Simulation summary

crystal; symmetry; case; theory; remark; result
MnAgZnIn; P4mm; -0.75% uniaxial strain along [110]; LDA; doubtful; spin polarisation near the Fermi level -41.69 %
trigonal TaMoS3Te; P3m1, no. 156; under biaxial strain of +2% in the (0001) plane; rVV10; -; "spin polarisation near the Fermi level 0.51 %; largest spin moment on one atom 0.245 μB; energy relative to the unstrained cell 8.695 meV/atom; mean in-plane stress, positive in tension 3.269 GPa"